First-principles data

Q: What does r2SCAN, from the Fermi surface give for Zr3P (I-4)?
A: The ⟨ħω_p⟩ is 1.43 eV.